Computed values

AgGa<sub>4</sub>Ni<sub>5</sub> (P4/mmm, no. 123) by r2SCAN → imaginary part of the interband dielectric function at 0.5 eV 42, imaginary part of the interband dielectric function at 0.75 eV 14, imaginary part of the interband dielectric function at 1 eV 12, imaginary part of the interband dielectric function at 1.25 eV 18, imaginary part of the interband dielectric function at 1.5 eV 19, imaginary part of the interband dielectric function at 2 eV 10